Calculated properties

La$_{3}$PbO$_{6}$ (No. 148), (11$\bar{2}$0) surface plane; r²SCAN; surface energy 0.8 J/m^2
IrInO$_{4}$ (No. 13); r²SCAN; energy of the lowest non-ferromagnetic order relative to the ferromagnetic state -17.4 meV per magnetic atom
PtCaF$_{6}$ (No. 148), temperature: 300; Boltzmann equation in PET-MAD, on a structure that the potential relaxed and DFT didn't; mean relative phonon linewidth at 300 K (BTE, machine-learning potential) 9.25 %
Sc$_{5}$Si$_{4}$ (No. 64); r²SCAN; modulus of elasticity in shear 33 GPa; modulus of elasticity in tension 89 GPa
CrCu$_{6}$O$_{8}$Br (No. 225); r²SCAN+U; bulk modulus K 168 GPa
Al$_{8}$MgCa$_{3}$ (No. 160); r²SCAN; modulus of elasticity in shear 37 GPa; modulus of elasticity in tension 92 GPa
Sn$_{3}$TiBa$_{4}$Si$_{12}$O$_{36}$ (No. 149), (0001) surface plane; r²SCAN; IP 3.4 eV
GaY$_{3}$S$_{6}$ (No. 36); perturbation theory (r²SCAN); ε$_{∞}$ (AMSET input) 6.0
Ga$_{3}$PdSr$_{2}$ (No. 191); r²SCAN; theoretical density 5.33 g/cc; energy relative to competing phases 67 meV per atom; cohesive energy 3.30 eV/atom; total density of states (TDOS) at E$_{F}$ 0.70 per eV per atom
Sr2Co(SeO3)3 (P-1); r²SCAN+U; phonon mean free path at 50% cumulative lattice thermal conductivity at 300 K (BTE, r2SCAN+U) 17.8 nm; four-phonon scattering fraction for heat-carrying modes at 300 K from the Boltzmann transport equation with r2SCAN+U 14.9 %
kravtsovite (Ag$_{2}$PdS), (530) surface plane; r²SCAN+rVV10; surface energy 1.0 J/m^2
Ni$_{4}$W (No. 87); r²SCAN; bulk modulus K 263 GPa
Zn$_{6}$Rh (No. 15); r²SCAN, from the optical spectrum; Drude plasma frequency 5.33 eV
ZnMgTe$_{2}$ (No. 122), (103) surface plane; r²SCAN+rVV10; surface energy 0.6 J/m^2
SrZrO3 (Pnma); HSE; computed minimum direct band gap 5.37 eV
Mo$_{3}$V (No. 225), (211) surface plane; r²SCAN; WF 4.0 eV
YInO3 (P63cm); r²SCAN; electronic dielectric permittivity ε$_{el}$ (r2SCAN meta-GGA) 4.05
TlGaTe2 (I4/mcm), (110) surface; r²SCAN; IP 4.6 eV
defect chalcopyrite CdIn2Te4 (I-4); HSE06 with spin-orbit coupling; E$_{g}$,dir − E$_{g}$ (HSE06+SOC) 0.00 eV; HSE06 energy gap without minus with spin-orbit interaction 0.32 eV
ErPm$_{3}$ (No. 194), (0001) surface plane; GGA-PBEsol; WF 3.3 eV
Zn$_{17}$Tm$_{2}$ (No. 166); anisotropic Eliashberg theory in r²SCAN; superconducting transition temperature from anisotropic Eliashberg theory with the r2SCAN functional 0.0 K
filled Re3B-type V$_{3}$PN; r²SCAN; r2SCAN resistivity of a square wire of width 8 nm at 300 K, including any spin-orbit correction 61.6 μΩ·cm; Drude relaxation time at 300 K 5.6 fs; phonon contribution to the resistivity at 77 K from Ziman's formula with the r2SCAN functional and any spin-orbit coupling (SOC) correction 7.71 μΩ·cm; Drude plasma frequency calculated with r2SCAN 3.64 eV; phonon-limited TCR at 300 K (r2SCAN, including any SOC correction) 0.394 % per K; resistivity anisotropy ρ$_{max}$/ρ$_{min}$ (r2SCAN, with any spin-orbit correction) 1.82
Ge$_{5}$S$_{6}$ (No. 166); r²SCAN+D4; theoretical density 4.06 g/cc; energy relative to competing phases 112 meV per atom; total density of states (TDOS) at E$_{F}$ 0.18 per eV per atom
tetragonal double perovskite GaSr$_{2}$SbO$_{6}$; r²SCANh, of the electrons alone, at long wavelengths; birefringence δ 0.007; refr. index 1.945